First-principles data

Calculations on K3Ce2ErS6 [C2/m] with r²SCAN+rVV10 shifted to the HSE06 gap (remark: 4f levels left out) yield a threshold energy for direct absorption of 1 per micrometer of 3.01 eV, a calculated absorption edge offset above E_g of 0.07 eV, a threshold energy for direct absorption of 10 per micrometer of 5.46 eV, an absorption coefficient at 589 nm from direct transitions of 0.00 per μm and an ideal solar cell efficiency for a 0.5 μm thick absorber with direct absorption only of 3.9 %.